Calculated properties

Compound & Space group & Method & Surface energy γ of the lowest-energy face in its most stable termination [J/m²] & Work function of the most stable termination of the lowest-energy surface [eV] \\
\hline
Cu2Sb-type MnAlGe & P4/nmm, No. 129 & r2SCAN meta-GGA & 1.19 & 4.80 \\